Relaxed structures from a DFT study of these cases:
- an O vacancy with added 2 H near the interface of SiO2 on the polar faces of Al0.25Ga0.75N
- an O vacancy near the interface of SiO2 on the polar faces of Al0.25Ga0.75N

They can include metastable forms and reference structures, such as a clean host or a free molecule. Learned potentials proposed many of the starting structures, and made any amorphous part.

A periodic cell (Al20Ga59H8N75O72Si33, charge +2), relaxed in HSE06:
267
Lattice="11.4786 0 0 -0.4415 11.4701 0 0.8757 -0.6175 24.9292" pbc="T T T"
N 8.522 7.153 0.521
N 2.344 8.813 0.485
N 4.661 11.051 0.615
N 9.447 4.138 0.71
N 3.332 5.696 0.75
N 0.202 6.425 0.739
N 5.449 7.921 0.722
N 6.273 4.875 0.773
N 1.929 0.404 0.899
N 7.267 1.889 0.895
N 1.075 3.376 0.876
N 10.795 9.544 0.874
N 7.822 10.313 0.895
N 10.414 1.114 0.956
N 4.174 2.672 0.971
Ga 10.334 7.693 1.245
Ga 4.131 9.29 1.237
Ga 3.789 0.83 1.334
Ga 8.067 5.381 1.261
Ga 1.963 7.015 1.287
Ga 7.253 8.498 1.322
Al 1.097 10.049 1.286
Ga 6.828 0.073 1.368
Ga 9.058 2.375 1.421
Ga 2.83 3.952 1.439
Ga 11.196 4.68 1.357
Al 5.057 6.157 1.393
Al 0.635 1.638 1.473
Ga 5.948 3.152 1.512
Al 9.533 10.839 1.457
N 10.331 7.707 3.235
N 4.159 9.217 3.25
N 1.157 9.969 3.221
N 6.824 0.077 3.331
N 3.779 0.841 3.316
N 0.678 1.631 3.344
N 11.224 4.677 3.311
N 8.091 5.43 3.257
N 5.057 6.206 3.302
N 2.025 7.003 3.283
N 7.211 8.469 3.281
N 9.504 10.782 3.338
N 9.03 2.392 3.374
N 5.959 3.189 3.431
N 2.859 3.983 3.381
Ga 2.001 0.313 3.877
Ga 10.38 1.113 3.935
Ga 4.173 2.644 3.949
Ga 9.448 4.197 3.932
Al 6.376 4.961 3.914
Al 3.311 5.736 3.913
Ga 0.223 6.467 3.878
Ga 8.571 7.203 3.884
Al 5.474 7.977 3.87
Al 2.439 8.748 3.892
Ga 10.842 9.486 3.866
Ga 7.717 10.262 3.906
Ga 4.625 11.005 3.928
Ga 7.265 1.863 3.967
Ga 1.083 3.424 3.952
N 1.998 0.328 5.839
N 6.395 4.957 5.816
N 3.288 5.746 5.826
N 8.597 7.226 5.845
N 5.477 8.017 5.799
N 2.473 8.732 5.841
N 10.846 9.501 5.835
N 10.385 1.105 5.889
N 7.26 1.834 5.915
N 4.173 2.642 5.901
N 1.057 3.43 5.895
N 9.511 4.204 5.895
N 0.26 6.438 5.87
N 7.696 10.301 5.879
N 4.659 10.995 5.916
Ga 9.047 2.391 6.449
Al 1.995 6.978 6.427
Ga 10.376 7.721 6.441
Ga 7.258 8.492 6.448
Ga 9.502 10.771 6.435
Al 6.837 0.08 6.455
Ga 3.755 0.835 6.464
Ga 0.687 1.614 6.468
Ga 5.959 3.176 6.466
Ga 2.838 3.95 6.45
Al 11.255 4.688 6.457
Ga 8.144 5.451 6.502
Ga 5.074 6.221 6.464
Al 4.208 9.242 6.459
Ga 1.129 10.023 6.454
N 6.845 0.106 8.364
N 3.733 0.881 8.434
N 0.728 1.568 8.436
N 9.05 2.381 8.398
N 5.934 3.21 8.436
N 2.869 3.917 8.397
N 11.267 4.663 8.36
N 2.013 6.976 8.359
N 10.365 7.744 8.399
N 7.246 8.464 8.415
N 4.261 9.218 8.438
N 9.519 10.764 8.404
N 8.107 5.431 8.475
N 5.136 6.205 8.457
N 1.157 10.086 8.453
Ga 10.398 1.108 8.932
Al 4.179 2.674 8.914
Ga 0.21 6.456 8.949
Ga 2.446 8.757 8.942
Ga 7.719 10.263 8.943
Ga 7.267 1.906 8.983
Ga 1.106 3.38 9.048
Ga 9.497 4.174 8.993
Ga 3.353 5.678 9.015
Al 5.565 7.936 9.043
Ga 10.864 9.502 9.02
Ga 4.645 11.082 8.963
Al 2.032 0.367 9.066
Al 6.387 4.929 9.11
Ga 8.607 7.224 9.077
N 4.149 2.715 10.749
N 10.365 1.127 10.894
N 9.518 4.099 10.935
N 0.267 6.499 10.884
N 7.757 10.276 10.881
N 2.062 0.383 11.048
N 7.317 1.913 10.975
N 1.052 3.287 11.018
N 3.288 5.724 10.995
N 8.638 7.222 11.028
N 5.537 7.984 11.004
N 2.497 8.726 11.025
N 10.907 9.546 11.023
N 4.64 11.04 10.986
N 6.372 4.909 11.086
Al 1.985 6.957 11.236
Al 4.254 9.261 11.201
Ga 9.516 10.789 11.304
Al 9.072 2.369 11.372
Ga 6.891 0.103 11.515
Ga 3.884 1.006 11.525
Ga 11.288 4.685 11.529
Al 0.618 1.519 11.602
Ga 5.861 3.076 11.557
Ga 2.829 3.888 11.627
Ga 8.206 5.401 11.624
Ga 1.201 10.052 11.596
Ga 10.418 7.716 11.74
Ga 7.341 8.516 11.653
Ga 5.041 6.193 11.778
O 5.01 1.941 13.003
H 2.899 3.827 13.149
O 11.672 0.796 13.192
O 7.07 0.055 13.285
H 9.415 1.91 13.315
O 8.651 5.187 13.347
O 11.352 5.176 13.262
H 10.558 7.881 13.262
O 7.449 8.943 13.419
O 4.921 6.177 13.605
O 1.627 9.876 13.604
H 0.991 10.47 14.034
Si 10.321 0.89 14.082
Si 7.414 10.394 14.1
O 9.017 10.976 14.071
Si 10.032 5.204 14.169
O 3.107 7.775 14.487
Si 5.093 2.29 14.614
O 6.276 3.426 14.695
O 4.014 10.221 14.713
Si 2.713 9.283 14.833
Si 4.023 6.447 14.913
O 3.628 2.767 15.104
O 10.062 3.853 15.053
O 2.909 5.288 15.165
O 10.037 6.467 15.197
O 5.484 1.026 15.522
O 10.672 1.431 15.539
O 6.588 10.341 15.503
O 1.069 3.314 15.667
Si 2.608 3.822 15.798
O 7.635 5.635 15.808
Si 5.088 10.907 15.771
Si 11.003 2.975 16.005
Si 6.983 4.137 15.992
O 1.891 9.464 16.164
O 4.867 6.693 16.31
Si 8.852 6.655 16.268
O 8.589 8.259 16.472
O 10.869 9.627 16.644
O 7.997 3.078 16.66
O 5.754 4.357 17.02
O 4.553 10.532 17.238
Si 9.399 9.394 17.318
O 2.87 3.869 17.359
Si 0.822 9.34 17.379
O 10.468 3.124 17.528
O 8.511 10.736 17.503
Si 5.433 5.828 17.619
O 9.32 6.153 17.727
Si 8.902 2.99 18.013
O 0.91 7.864 18.039
O 6.781 6.303 18.431
O 1.214 10.504 18.43
O 8.693 1.576 18.731
O 4.265 5.657 18.708
Si 8.315 0.017 18.819
Si 3.03 4.603 18.771
O 9.814 8.982 18.831
Si 4.739 10.967 18.802
O 6.739 -0.167 18.928
Si 8.271 5.772 18.905
O 8.393 4.154 19.026
O 4.347 0.861 19.069
O 1.716 5.488 19.085
Si 1.263 7.009 19.391
O 4.285 9.716 19.741
O 3.318 3.382 19.77
Si 1.539 -0.39 19.955
O 2.025 1.142 20.115
Si 3.516 1.817 20.101
O 2.496 7.772 20.09
Si 9.791 9.87 20.202
O 8.494 10.812 20.152
O 8.762 6.468 20.266
O 11.439 6.88 20.343
O 11.041 10.875 20.389
Si 3.177 9.078 20.752
O 2.035 10.21 20.933
Si 10.02 7.115 21.062
O 9.789 8.703 21.299
O 4.366 1.869 21.468
O 5.833 -0.259 22.087
O 3.65 8.643 22.246
Si 5.269 1.151 22.582
O 10.012 6.443 22.554
O 5.389 4.208 23.242
O 6.143 8.628 23.199
O 11.487 4.302 23.303
O 1.597 7.291 23.291
O 6.447 1.94 23.372
O 10.254 1.907 23.409
O 8.807 4.086 23.43
O 2.788 4.668 23.383
O 7.387 6.232 23.442
O 1.583 0.839 23.536
Ga 6.053 10.373 23.531
O 8.24 -0.581 23.615
O 4.674 6.614 23.587
Si 2.752 8.346 23.585
O 4.161 0.637 23.73
Ga 7.042 3.705 23.737
Ga 1.235 5.551 23.706
Si 8.939 6.717 23.723
O 8.717 8.305 23.656
O 2.064 9.829 23.748
O 10.366 10.312 23.667
Si 10.244 3.451 23.819
Ga 11.315 0.562 23.895
Si 4.234 5.065 23.875
Si 6.154 7.229 23.875
Si 2.764 -0.078 24.065
Si 8.893 9.835 24.052
H 8.111 1.239 24.8
H 1.98 2.74 24.781
H 11.614 9.028 24.784
H 5.145 2.083 24.886

A periodic cell (Al20Ga59H8N75O72Si33, charge +1, net moment 1 μB), relaxed in HSE06:
267
Lattice="11.4786 0 0 -0.4415 11.4701 0 0.8757 -0.6175 24.9292" pbc="T T T"
N 8.531 7.164 0.52
N 2.351 8.824 0.483
N 4.673 11.062 0.613
N 9.457 4.147 0.71
N 3.343 5.705 0.75
N 0.211 6.432 0.742
N 5.459 7.933 0.721
N 6.283 4.884 0.771
N 1.939 0.412 0.902
N 7.279 1.9 0.893
N 1.087 3.385 0.878
N 10.805 9.555 0.873
N 7.834 10.325 0.89
N 10.426 1.123 0.954
N 4.188 2.682 0.97
Ga 10.344 7.703 1.249
Ga 4.141 9.302 1.24
Ga 3.801 0.84 1.337
Ga 8.077 5.391 1.266
Ga 1.973 7.025 1.291
Ga 7.264 8.51 1.325
Al 1.107 10.058 1.294
Ga 6.84 0.083 1.371
Ga 9.07 2.384 1.425
Ga 2.844 3.961 1.444
Ga 11.207 4.688 1.364
Al 5.069 6.168 1.395
Al 0.647 1.648 1.478
Ga 5.961 3.162 1.517
Al 9.544 10.849 1.461
N 10.345 7.718 3.232
N 4.175 9.229 3.247
N 1.172 9.98 3.221
N 6.84 0.088 3.328
N 3.796 0.851 3.314
N 0.695 1.642 3.345
N 11.239 4.686 3.313
N 8.106 5.441 3.259
N 5.074 6.217 3.3
N 2.041 7.013 3.279
N 7.228 8.481 3.278
N 9.519 10.793 3.336
N 9.046 2.402 3.374
N 5.977 3.199 3.432
N 2.877 3.993 3.382
Ga 2.018 0.323 3.885
Ga 10.397 1.123 3.944
Ga 9.463 4.206 3.941
Al 6.392 4.971 3.921
Al 3.329 5.748 3.916
Ga 0.237 6.48 3.884
Ga 8.587 7.216 3.893
Al 5.492 7.989 3.876
Al 2.456 8.759 3.897
Ga 10.857 9.497 3.873
Ga 7.734 10.274 3.915
Ga 4.643 11.017 3.935
Ga 7.283 1.872 3.977
Ga 4.191 2.652 3.957
Ga 1.101 3.433 3.96
N 2.021 0.339 5.839
N 6.414 4.967 5.819
N 3.311 5.759 5.822
N 8.618 7.24 5.849
N 5.501 8.029 5.796
N 2.494 8.744 5.833
N 10.867 9.513 5.829
N 10.408 1.117 5.889
N 7.283 1.842 5.92
N 4.197 2.649 5.903
N 1.079 3.442 5.899
N 9.53 4.213 5.899
N 0.279 6.454 5.865
N 7.718 10.313 5.877
N 4.684 11.007 5.912
Al 2.017 6.992 6.43
Ga 9.524 10.782 6.449
Al 6.861 0.086 6.472
Ga 3.778 0.84 6.48
Ga 0.71 1.621 6.481
Ga 9.071 2.397 6.468
Ga 5.983 3.185 6.478
Ga 2.865 3.963 6.453
Al 11.276 4.705 6.458
Ga 8.164 5.466 6.51
Ga 5.096 6.237 6.474
Ga 10.397 7.74 6.458
Ga 7.279 8.509 6.467
Al 4.23 9.253 6.466
Ga 1.148 10.033 6.468
N 2.038 6.987 8.346
N 6.876 0.111 8.374
N 3.765 0.884 8.444
N 0.761 1.579 8.443
N 9.078 2.385 8.414
N 5.963 3.218 8.443
N 2.906 3.932 8.393
N 11.29 4.686 8.353
N 10.389 7.766 8.407
N 7.271 8.484 8.427
N 4.29 9.229 8.416
N 1.178 10.097 8.442
N 9.549 10.779 8.393
N 8.129 5.444 8.474
N 5.162 6.222 8.461
Al 4.207 2.68 8.924
Ga 10.429 1.1 8.964
Ga 7.291 1.903 9.001
Ga 1.136 3.405 9.024
Ga 9.523 4.188 8.99
Ga 3.374 5.7 9.022
Ga 0.238 6.483 8.96
Ga 2.473 8.773 8.955
Ga 7.771 10.281 8.992
Ga 4.68 11.078 8.987
Al 2.061 0.36 9.083
Al 6.41 4.941 9.118
Ga 8.632 7.241 9.087
Al 5.586 7.959 9.059
Ga 10.883 9.534 9.073
N 4.181 2.718 10.755
N 10.429 1.163 10.909
N 9.545 4.12 10.925
N 0.299 6.52 10.894
N 7.812 10.295 10.907
N 7.347 1.907 10.996
N 1.096 3.342 10.981
N 3.314 5.739 11
N 8.658 7.232 11.03
N 5.558 7.998 11.019
N 2.533 8.733 10.961
N 10.938 9.565 11.027
N 4.677 11.04 11.002
N 2.081 0.391 11.059
N 6.395 4.914 11.087
Al 9.108 2.382 11.342
Al 2.017 6.988 11.252
Al 4.263 9.268 11.254
Ga 3.906 0.998 11.534
Al 0.674 1.586 11.507
Ga 11.315 4.714 11.515
Ga 6.938 0.086 11.566
Ga 5.891 3.074 11.561
Ga 2.867 3.909 11.615
Ga 8.23 5.417 11.62
Ga 9.563 10.823 11.573
Ga 10.443 7.76 11.74
Ga 7.372 8.541 11.662
Ga 1.226 10.032 11.712
Ga 5.069 6.204 11.791
O 5.021 1.899 12.999
H 2.897 3.796 13.138
O 7.128 0.01 13.339
O 11.764 1.111 13.281
H 9.312 1.748 13.332
O 8.653 5.143 13.342
O 11.364 5.126 13.267
H 10.53 7.844 13.271
O 7.439 8.896 13.444
O 1.634 9.739 13.466
O 4.929 6.113 13.615
H 0.903 1.352 13.988
Si 10.163 0.709 14.092
Si 10.035 5.151 14.159
Si 7.348 10.304 14.214
O 3.129 7.742 14.468
Si 5.088 2.23 14.612
O 8.876 10.877 14.577
O 6.268 3.369 14.692
Si 2.574 9.261 14.68
O 3.885 10.235 14.679
Si 4.009 6.428 14.906
O 10.054 3.784 15.025
O 3.616 2.718 15.086
O 2.902 5.248 15.166
O 10.036 6.398 15.205
O 5.457 0.971 15.53
O 10.698 1.348 15.482
O 6.405 10.187 15.53
O 1.07 3.214 15.605
Si 2.598 3.778 15.774
O 7.621 5.577 15.805
Si 4.942 10.84 15.762
Si 10.992 2.887 15.959
Si 6.971 4.081 15.985
O 1.842 9.354 16.096
O 4.862 6.632 16.314
Si 8.836 6.604 16.254
O 8.555 8.203 16.437
O 7.993 3.024 16.645
O 10.827 9.594 16.656
O 5.746 4.29 17.02
O 4.412 10.511 17.245
O 2.819 3.808 17.345
Si 0.81 9.302 17.319
Si 9.351 9.349 17.285
O 10.467 3.034 17.489
O 8.447 10.678 17.487
Si 5.417 5.764 17.612
O 9.302 6.115 17.721
Si 8.901 2.925 17.991
O 0.875 7.847 18.045
O 6.764 6.226 18.442
O 1.219 10.474 18.374
O 8.666 1.519 18.717
O 4.242 5.584 18.696
Si 8.259 -0.036 18.795
Si 2.988 4.556 18.75
O 9.715 8.906 18.806
Si 4.675 10.943 18.787
O 6.681 -0.203 18.887
Si 8.264 5.714 18.897
O 8.414 4.097 19.008
O 1.682 5.456 19.05
O 4.314 0.851 19.08
Si 1.243 6.979 19.372
O 3.243 3.343 19.77
O 4.241 9.704 19.753
Si 1.497 -0.449 19.901
O 1.988 1.079 20.12
Si 3.465 1.783 20.107
O 2.495 7.707 20.084
O 8.431 10.758 20.135
Si 9.733 9.817 20.155
O 8.757 6.402 20.266
O 11.43 6.845 20.344
O 10.985 10.828 20.295
Si 3.134 9.037 20.739
O 1.95 10.128 20.902
Si 10.007 7.082 21.048
O 9.763 8.67 21.274
O 4.323 1.856 21.474
O 5.831 -0.251 22.084
O 3.629 8.631 22.236
Si 5.259 1.156 22.574
O 10.008 6.438 22.554
O 5.394 4.22 23.239
O 6.143 8.64 23.198
O 11.492 4.309 23.302
O 1.583 7.304 23.306
O 10.266 1.913 23.408
O 6.441 1.951 23.353
O 8.81 4.081 23.428
O 2.795 4.685 23.384
O 7.394 6.245 23.444
O 1.595 0.852 23.54
Ga 6.058 10.387 23.529
O 8.247 -0.57 23.61
O 4.682 6.624 23.589
Si 2.746 8.355 23.587
O 4.171 0.642 23.74
Ga 7.045 3.71 23.736
Ga 1.237 5.56 23.711
Si 8.945 6.731 23.725
O 8.724 8.318 23.652
O 2.069 9.843 23.743
O 10.374 10.324 23.654
Si 10.25 3.457 23.82
Ga 11.326 0.571 23.897
Si 4.241 5.077 23.877
Si 6.16 7.242 23.876
Si 8.903 9.848 24.048
Si 2.771 -0.069 24.071
H 8.126 1.249 24.798
H 1.991 2.75 24.784
H 11.627 9.036 24.783
H 5.159 2.091 24.884

A periodic cell (Al20Ga59H8N75O72Si33), relaxed in HSE06:
267
Lattice="11.4786 0 0 -0.4415 11.4701 0 0.8757 -0.6175 24.9292" pbc="T T T"
N 2.269 8.854 0.44
N 8.461 7.199 0.501
N 4.588 11.072 0.583
N 9.365 4.173 0.678
N 6.207 4.906 0.738
N 3.263 5.73 0.707
N 0.126 6.459 0.692
N 5.394 7.943 0.68
N 0.997 3.408 0.843
N 10.72 9.576 0.836
N 7.744 10.332 0.839
N 1.839 0.424 0.867
N 10.334 1.153 0.928
N 7.184 1.918 0.866
N 4.094 2.71 0.953
Ga 7.992 5.422 1.243
Ga 1.886 7.044 1.248
Ga 10.26 7.726 1.224
Ga 4.06 9.308 1.204
Ga 6.755 0.098 1.342
Ga 3.706 0.86 1.298
Ga 11.117 4.713 1.325
Ga 7.181 8.526 1.304
Al 1.015 10.076 1.272
Ga 8.97 2.409 1.396
Ga 2.749 3.991 1.416
Al 4.984 6.186 1.365
Al 9.449 10.87 1.418
Al 0.554 1.67 1.452
Ga 5.869 3.185 1.494
N 7.987 5.462 3.229
N 1.929 7.026 3.233
N 10.229 7.733 3.198
N 7.111 8.499 3.246
N 4.062 9.24 3.202
N 1.056 9.997 3.187
N 6.724 0.106 3.291
N 3.681 0.87 3.272
N 0.581 1.663 3.313
N 8.923 2.424 3.338
N 2.762 4.014 3.349
N 11.123 4.707 3.271
N 4.961 6.232 3.264
N 9.395 10.812 3.291
N 5.861 3.221 3.405
Al 5.373 8.002 3.85
Ga 10.732 9.516 3.835
Ga 1.905 0.343 3.857
Ga 10.274 1.142 3.902
Ga 4.073 2.669 3.933
Ga 0.985 3.457 3.93
Ga 9.345 4.227 3.909
Al 6.271 4.991 3.908
Al 3.215 5.766 3.893
Ga 0.123 6.497 3.854
Ga 8.465 7.234 3.87
Al 2.338 8.771 3.858
Ga 7.61 10.29 3.891
Ga 4.522 11.033 3.901
Ga 7.161 1.89 3.955
N 1.881 0.357 5.802
N 10.256 1.135 5.837
N 6.268 4.986 5.802
N 3.178 5.772 5.795
N 0.138 6.468 5.824
N 8.462 7.255 5.817
N 5.354 8.038 5.759
N 2.349 8.751 5.776
N 10.709 9.526 5.778
N 7.559 10.325 5.845
N 7.133 1.858 5.893
N 4.056 2.662 5.875
N 0.944 3.466 5.862
N 9.387 4.231 5.858
N 4.533 11.02 5.866
Ga 0.555 1.642 6.431
Ga 8.924 2.418 6.436
Ga 2.731 3.98 6.441
Al 11.13 4.719 6.429
Al 1.877 7.004 6.405
Ga 10.243 7.75 6.415
Al 4.077 9.263 6.431
Ga 0.997 10.037 6.407
Ga 9.366 10.8 6.403
Al 6.699 0.1 6.451
Ga 3.639 0.854 6.465
Ga 5.834 3.205 6.473
Ga 8.02 5.478 6.495
Ga 4.953 6.259 6.486
Ga 7.117 8.519 6.459
N 6.679 0.123 8.346
N 11.123 4.693 8.314
N 1.878 6.99 8.306
N 10.202 7.764 8.349
N 4.104 9.232 8.342
N 0.981 10.094 8.349
N 9.352 10.796 8.336
N 3.598 0.892 8.432
N 0.568 1.604 8.375
N 8.909 2.409 8.369
N 5.796 3.242 8.434
N 2.761 3.943 8.381
N 7.073 8.49 8.417
N 7.969 5.45 8.45
N 5 6.248 8.475
Ga 10.242 1.114 8.919
Al 4.052 2.692 8.939
Ga 0.071 6.496 8.908
Ga 2.296 8.798 8.939
Ga 7.573 10.294 8.946
Al 1.848 0.356 8.975
Ga 7.126 1.917 8.979
Ga 0.98 3.419 8.987
Ga 9.361 4.199 8.986
Ga 3.211 5.718 9.035
Ga 10.689 9.537 8.987
Ga 4.495 11.024 8.997
Al 6.257 4.965 9.133
Ga 8.448 7.249 9.069
Al 5.365 8.008 9.112
N 4.029 2.701 10.797
N 11.58 6.527 10.824
N 1.832 0.383 10.88
N 10.218 1.136 10.865
N 7.192 1.921 10.938
N 0.944 3.356 10.922
N 9.389 4.121 10.928
N 2.251 8.766 10.863
N 10.656 9.565 10.915
N 7.574 10.317 10.861
N 3.139 5.758 11.028
N 8.457 7.238 11.009
N 4.449 11.001 11.006
N 6.261 4.94 11.101
N 5.316 8.059 11.064
Al 1.815 7.021 11.208
Ga 3.619 0.922 11.259
Al 8.94 2.382 11.355
Ga 9.327 10.812 11.408
Ga 6.686 0.126 11.507
Al 0.501 1.599 11.453
Ga 11.174 4.726 11.475
Ga 5.765 3.102 11.601
Ga 2.693 3.91 11.649
Ga 7.152 8.553 11.626
Ga 8.104 5.432 11.679
Ga 10.249 7.775 11.672
Al 3.91 9.246 11.666
Ga 0.938 10.056 11.666
Ga 4.922 6.248 11.808
O 11.682 1.245 13.122
O 5.285 2.18 13.128
H 2.745 3.775 13.172
O 11.412 5.198 13.205
H 10.427 7.865 13.195
H 0.821 10.082 13.197
O 7.011 0.043 13.263
H 9.306 2.065 13.308
O 3.232 9.086 13.262
O 8.729 5.256 13.377
O 7.525 8.986 13.375
O 4.985 6.219 13.642
O 9.107 11.105 13.679
Si 10.345 1.076 13.952
Si 7.508 10.457 13.996
Si 10.133 5.244 14.167
Si 5.364 2.38 14.722
O 6.492 3.547 14.944
Si 3.257 9.178 14.874
O 10.249 3.903 15.077
Si 4.355 6.321 15.124
O 4.331 10.352 15.086
O 3.858 2.723 15.211
O 3.134 5.237 15.243
O 10.203 6.488 15.224
O 3.708 7.755 15.427
O 10.677 1.443 15.475
O 6.983 10.499 15.525
O 1.271 3.239 15.638
O 5.857 1.157 15.652
Si 2.801 3.766 15.829
O 1.912 9.483 15.768
Si 5.49 11.048 15.939
Si 11.191 2.946 15.953
O 7.965 5.484 16.067
Si 7.302 3.997 16.261
O 5.395 6.214 16.39
Si 9.107 6.618 16.391
O 8.738 8.203 16.578
O 10.97 9.657 16.699
O 8.358 2.89 16.78
Si 1.044 9.383 17.138
O 3.056 3.828 17.402
Si 9.537 9.355 17.411
O 10.819 3.068 17.529
O 6.233 4.074 17.482
O 5.154 10.665 17.458
O 8.629 10.674 17.707
Si 5.812 5.596 17.837
O 9.67 6.184 17.845
O 1.133 7.956 17.955
Si 9.298 2.903 18.111
O 1.537 10.548 18.183
O 7.112 6.199 18.645
Si 3.227 4.627 18.772
O 4.535 5.588 18.809
O 9.17 1.528 18.922
O 9.943 8.864 18.903
Si 5.535 -0.385 19.01
Si 8.602 0.029 19.049
O 1.949 5.585 18.983
Si 8.642 5.721 19.011
O 8.829 4.109 19.097
O 4.588 0.923 19.18
O 7.037 0.074 19.339
Si 1.499 7.1 19.302
Si 1.776 -0.369 19.702
O 3.431 3.441 19.828
O 4.6 9.771 19.849
O 2.153 1.188 19.904
O 2.745 7.854 19.999
Si 3.624 1.868 20.09
O 11.292 10.842 20.138
Si 10.069 9.806 20.219
O 8.773 10.741 20.344
O 9.095 6.425 20.381
O 11.74 6.891 20.357
Si 3.378 9.15 20.723
O 2.251 10.304 20.764
Si 10.346 7.116 21.136
O 10.201 8.709 21.374
O 4.303 1.912 21.549
O 5.773 -0.226 22.109
O 3.663 8.708 22.269
Si 5.222 1.178 22.624
O 10.192 6.491 22.661
O 5.345 4.222 23.214
O 1.57 7.32 23.23
O 6.161 8.648 23.16
O 11.481 4.259 23.29
O 2.744 4.726 23.331
O 10.168 1.929 23.38
O 6.41 1.962 23.402
O 8.765 4.121 23.372
O 7.411 6.278 23.395
O 1.525 0.893 23.507
O 4.677 6.629 23.535
Si 2.69 8.402 23.547
O 8.735 8.352 23.548
Ga 5.999 10.38 23.53
O 8.181 -0.545 23.578
O 10.313 10.371 23.644
Ga 7.003 3.74 23.721
Ga 1.173 5.583 23.666
Si 8.964 6.772 23.69
O 1.975 9.877 23.668
O 4.107 0.653 23.758
Si 10.188 3.473 23.79
Si 4.193 5.098 23.833
Si 6.15 7.246 23.832
Ga 11.257 0.614 23.876
Si 2.687 -0.046 24.039
Si 8.84 9.873 24.001
H 1.899 2.769 24.749
H 11.542 9.058 24.746
H 8.018 1.271 24.772
H 5.072 2.136 24.871
